formula & system & theory & remark & E$_{TS}$ − E$_{IS}$, with the adsorbed reactant as initial state [eV] \\
\hline
reaction AlH(Me-amd)* → Al(Me-amd)* + H* on Ru(0001) & Me-amd: N,N'-dimethylacetamidinate & RPBE//rev-vdW-DF2 & the top lies below the separated reactants or products & 0.07 \\
reaction Mo(cyclo[C(CHCH3)CHCHCHCH])(EtCp)* → Mo(EtCp)* + cyclo[C(CHCH3)CHCHCHCH]* on Mo(110) & - & rev-vdW-DF2 & this method missed its lab check & 0.56 \\
breakup of surface-bound CCHC into adsorbed CHC and a C adatom on the (111) face of rhodium already carrying 13.9 oxygen atoms per square nanometer & A = 1.01 nm² & RPBE//rev-vdW-DF2 & the surface itself rearranges; the layer rearranges into a higher form than its reference, and a lower one may exist; an adsorbed state may be short-lived; the saddle has no imaginary mode on a rigid slab; the barrier may be too low, as DFT didn't follow the whole path & 1.92 \\